Computed values

According to r2SCAN+D3(BJ), PdPbS4 (C2/m) has a formation energy of -0.25 eV/atom.
According to mBEEF, Mg2Zn3O5 (I4/mmm) (remark: doubtful: it includes the strain energy of another functional's geometry) has a formation energy of -2.07 eV/atom.
According to r²SCAN, Sc3AuIn2Al3 (No. 189) has a formation energy of -0.59 eV/atom.
At the r²SCAN level, Cd2InPN4 (Pmn21) shows a formation energy of -0.21 eV/atom.